Calculated properties

Crystal  Space group  Case  Theory  Remark  Result
CdHg3Mg4S2Se6  Cm  +2% uniaxial strain along [010]  DFT-PBEsol  -  total energy per atom referenced to zero strain 1.313 meV per atom; uniaxial tensile stress (negative in compression) 0.802 GPa
rutile MnO2  -  +1.5% biaxial (001) strain at constant perpendicular cell length  MACE-MPA-0 (machine-learned potential)  -  total energy per atom referenced to zero strain 4.025 meV per atom; average of the two in-plane principal stresses (tension taken as positive) 4.173 GPa
rutile SnO2  -  [110] axis strained uniaxially by +1.6%  rigid-ion Morse (force field)  -  total energy per atom referenced to zero strain 3.561 meV per atom; uniaxial tensile stress (negative in compression) 5.866 GPa
Pb2ZrSnO6  Pm  +1.5% biaxial strain in the (001) plane, other dimensions held  DFT-PBEsol  -  total energy per atom referenced to zero strain 5.364 meV per atom; average of the two in-plane principal stresses (tension taken as positive) 4.315 GPa
In2Li3  R-3m, rhombohedral  ε_biax = -1% in the (0001) plane  PET-OMat-S (machine-learned potential)  -  total energy per atom referenced to zero strain 1.076 meV per atom; average of the two in-plane principal stresses (tension taken as positive) -0.939 GPa
Zn2Mg2HgSeTe4  Cm, monoclinic  ε_biax = -1% in the (010) plane  PET-OMAD-S (machine-learned potential)  -  total energy per atom referenced to zero strain 1.311 meV per atom; average of the two in-plane principal stresses (tension taken as positive) -0.703 GPa
SnAg3Pt4  I4/mmm, tetragonal  +2.4% biaxial (110) strain at constant perpendicular cell length  DFT-PBEsol  -  total energy per atom referenced to zero strain 22.14 meV per atom; average of the two in-plane principal stresses (tension taken as positive) 8.582 GPa
SnTiBa2O6  P4/mmm, tetragonal  sheared by +1.8% between the [001] and [110] axes  DFT (r2SCAN)  -  total energy per atom referenced to zero strain 1.580 meV per atom; shearing stress (τ) 2.080 GPa
Pt3Mo  Pm-3m, cubic  ε_biax = +0.75% in the (001) plane  SevenNet-0 (machine-learned potential)  -  total energy per atom referenced to zero strain 0.811 meV per atom; average of the two in-plane principal stresses (tension taken as positive) 1.081 GPa
antifluorite Mg2Ge  Fm-3m, cubic  +2% biaxial (111) strain at constant perpendicular cell length  optB88-vdW  -  total energy per atom referenced to zero strain 6.238 meV per atom; average of the two in-plane principal stresses (tension taken as positive) 2.472 GPa
L12 Pt3Fe  -  [111] axis strained uniaxially by +1.6%  MACE-MPA-0 (machine-learned potential)  not the ground state  total energy per atom referenced to zero strain 3.588 meV per atom; uniaxial tensile stress (negative in compression) 4.750 GPa
Ni5Ag3In4  P3m1  +3% uniaxial strain along [11-20]  DFT-PBEsol  doubtful  total energy per atom referenced to zero strain 0.968 meV per atom